PBEsol gives the band of the bend of OH bonded to Hf (mixed with the bend of OH bonded to Hf and Si; Hf-O stretch of OH bonded to Hf; the lower in wavenumber of 2 such; one mode per cell) at the reacting site after the step Hf-O-H* + SiMe3(NMe2) → Hf-O-SiMe3* + HNMe2 (earlier: HfCl4 binds at O-H and loses Cl as HCl, then H2O replaces the grafted group's Cl with OH, releasing HCl (three times)) on Q³ α-cristobalite SiO$_2$(101) surface (4.9 SiOH nm⁻²) (slab model with a cell area of 1.6 nm²) (remark: such values missed their lab check in r2SCAN+rVV10; another conformer than in r2SCAN+rVV10; the product may have lower forms; less sure, as it couples to atoms that were held) a vibrational frequency in the harmonic approximation of 546 cm^-1.